DFT results

LAK with a full core hole on r²SCAN geometries predicts that an O atom (neighbours Ga at 1.84 Å (which has 4 O), Ga at 1.85 Å (4 O), Ga at 1.97 Å (5 O)) in amorphous In-Ga mixed oxide with a molar In-to-Ga ratio of 1:5 (melt-quench model no. 1, without defects, 1 eV smearing, energy calibration from the experimental ZnO peak position) (remark: such values missed their lab check; a learned potential made the glass) has a leading-edge position of the O K-edge XAS at σ_abs = 0.25 Mb of 532.85 eV, an absorption-weighted mean photon energy ⟨E⟩ at the O K edge from 528 to 548 eV of 538.95 eV, a X-ray absorption peak energy Ep (O K edge, 1st of 2 peaks) of 535.1 eV and an absorption peak position E_peak at the O K edge (peak 2 of 2) of 540.1 eV.
r²SCAN with a full core hole gives an O atom (of a hydroxyl; neighbours Ga at 1.86 Å (which has 4 O), Ga at 2.04 Å (5 O); H at 1.007 Å; 1.01 Å from the defect) at interstitial H (charge +1; as a hydroxyl; nearest metals Ga at 2.3 Å, Ga at 2.5 Å, Zn at 2.6 Å, Ga at 2.6 Å and Zn at 3.1 Å) in amorphous Ga-Zn mixed oxide with a molar Ga-to-Zn ratio of 5:1 (convolved with a 1 eV broadening function, energies calibrated on the observed peak of ZnO) (remark: such values missed their lab check; a learned potential made the glass) a leading-edge position of the O K-edge XAS at σ_abs = 0.25 Mb of 533.30 eV, an absorption-weighted mean photon energy ⟨E⟩ at the O K edge from 528 to 548 eV of 540.12 eV, a X-ray absorption peak energy Ep (O K edge, 1st of 4 peaks) of 534.4 eV, an absorption peak position E_peak at the O K edge (peak 2 of 4) of 537.3 eV, an energy of the 3rd of 4 absorption maxima at the oxygen K edge of 540.4 eV and an O K-edge NEXAFS peak position (4th of 4) of 545.1 eV.
r²SCAN with half a core hole gives a hydroxyl's O at interstitial H (charge +1) in amorphous In-Ga mixed oxide with a molar In-to-Ga ratio of 3:1 (remark: such values missed their lab check; a learned potential made the glass; some sites aren't minima in HSE06; some sites include a lasting rearrangement of the glass) an O K-edge XAS onset energy averaged over 33 sites (at a cross section of 0.25 Mb, broadened by 1 eV, aligned to the experimental ZnO peak) of 533.38 eV, an onset energy E_onset of the O K absorption edge at 0.25 Mb (smallest of 33 site values, 1 eV broadening, calibrated against the measured ZnO peak) of 532.54 eV, an O K-edge XANES onset energy (maximum across 33 sites, 0.25 Mb cross-section criterion, 1 eV broadening, energy scale aligned with the measured ZnO peak) of 534.58 eV, a 1σ dispersion in the onset position of the oxygen K absorption edge over 33 sites of 0.45 eV, an O K-edge XANES onset at 0.25 Mb (mean of the 9 sites with 2 In and 1 Ga nearest neighbours, broadened by 1 eV, energy scale aligned to the measured ZnO peak) of 533.61 eV and a mean O K-edge absorption onset over the 17 sites bonded to 3 In (cross-section threshold 0.25 Mb, 1 eV broadening, calibrated to the measured ZnO peak) of 533.18 eV.
r²SCAN with half a core hole gives an O atom (neighbours Ga at 1.91 Å (which has 4 O), Ga at 1.92 Å (4 O), In at 2.26 Å (5 O); 1.64 Å from the defect) at an O vacancy (charge +2; the missing O was bonded to 3 Ga; nearest metals Ga at 1.9 Å, Ga at 2.1 Å, Ga at 2.4 Å, Ga at 3.1 Å and In at 3.3 Å) in amorphous In-Ga mixed oxide with a molar In-to-Ga ratio of 1:2 (convolved with a 1 eV broadening function, energies calibrated on the observed peak of ZnO) (remark: such values missed their lab check; a learned potential made the glass) a leading-edge position of the O K-edge XAS at σ_abs = 0.25 Mb of 532.32 eV, an absorption-weighted mean photon energy ⟨E⟩ at the O K edge from 528 to 548 eV of 538.43 eV, a X-ray absorption peak energy Ep (O K edge, 1st of 3 peaks) of 535.1 eV, an absorption peak position E_peak at the O K edge (peak 2 of 3) of 543.3 eV and an energy of the 3rd of 3 absorption maxima at the oxygen K edge of 547.1 eV.
r²SCAN with half a core hole gives an O atom (of a hydroxyl; neighbours Ga at 1.95 Å (which has 5 O), Zn at 1.97 Å (4 O); H at 0.990 Å; 0.99 Å from the defect) at interstitial H (charge +1; as a hydroxyl; nearest metals Zn at 2.2 Å, Zn at 2.6 Å, Ga at 2.7 Å, Ga at 2.8 Å and In at 2.9 Å) in amorphous 1:2:1 indium-gallium-zinc oxide (convolved with a 1 eV broadening function, energies calibrated on the observed peak of ZnO) (remark: such values missed their lab check; a learned potential made the glass) a leading-edge position of the O K-edge XAS at σ_abs = 0.25 Mb of 534.06 eV, an absorption-weighted mean photon energy ⟨E⟩ at the O K edge from 528 to 548 eV of 540.42 eV, a X-ray absorption peak energy Ep (O K edge, 1st of 3 peaks) of 536.4 eV, an absorption peak position E_peak at the O K edge (peak 2 of 3) of 539.9 eV and an energy of the 3rd of 3 absorption maxima at the oxygen K edge of 541.5 eV.
r²SCAN with a full core hole gives an O atom (neighbours Ga at 1.80 Å (which has 4 O), Ga at 1.88 Å (4 O), Zn at 1.95 Å (5 O)) in amorphous Ga-Zn mixed oxide with a molar Ga-to-Zn ratio of 1:1 (melt-quench model no. 4, without defects, 1 eV smearing, energy calibration from the experimental ZnO peak position) (remark: such values missed their lab check; a learned potential made the glass) a leading-edge position of the O K-edge XAS at σ_abs = 0.25 Mb of 532.81 eV, an absorption-weighted mean photon energy ⟨E⟩ at the O K edge from 528 to 548 eV of 538.98 eV, a X-ray absorption peak energy Ep (O K edge, 1st of 4 peaks) of 535.0 eV, an absorption peak position E_peak at the O K edge (peak 2 of 4) of 537.2 eV, an energy of the 3rd of 4 absorption maxima at the oxygen K edge of 539.2 eV and an O K-edge NEXAFS peak position (4th of 4) of 543.2 eV.
r²SCAN with half a core hole predicts that an O atom (neighbours Ga at 1.83 Å (which has 4 O), Ga at 1.89 Å (4 O), Ga at 1.92 Å (4 O); 2.22 Å from the defect) at an O vacancy (charge +2; the missing O was bonded to 3 Ga; nearest metals Ga at 2.0 Å, Ga at 2.1 Å, Ga at 2.2 Å, Ga at 2.9 Å and Ga at 3.5 Å) in amorphous In-Ga-Zn oxide (In:Ga:Zn = 1:4:1) (1 eV broadening, energy scale calibrated to ZnO's measured peak) (remark: such values missed their lab check; a learned potential made the glass; includes a lasting rearrangement of the glass) has a leading-edge position of the O K-edge XAS at σ_abs = 0.25 Mb of 532.79 eV, an absorption-weighted mean photon energy ⟨E⟩ at the O K edge from 528 to 548 eV of 539.45 eV, a X-ray absorption peak energy Ep (O K edge, 1st of 3 peaks) of 534.8 eV, an absorption peak position E_peak at the O K edge (peak 2 of 3) of 540.6 eV and an energy of the 3rd of 3 absorption maxima at the oxygen K edge of 543.6 eV.
LAK with a full core hole on r²SCAN geometries gives an O atom (neighbours In at 2.16 Å (which has 6 O), In at 2.16 Å (5 O), In at 2.18 Å (5 O), In at 2.24 Å (6 O)) in amorphous 3:2:1 indium-gallium-zinc oxide (melt-quench model no. 7, without defects, 1 eV smearing, energy calibration from the experimental ZnO peak position) (remark: such values missed their lab check; a learned potential made the glass) a leading-edge position of the O K-edge XAS at σ_abs = 0.25 Mb of 531.88 eV, an absorption-weighted mean photon energy ⟨E⟩ at the O K edge from 528 to 548 eV of 537.88 eV, a X-ray absorption peak energy Ep (O K edge, 1st of 2 peaks) of 533.5 eV and an absorption peak position E_peak at the O K edge (peak 2 of 2) of 537.4 eV.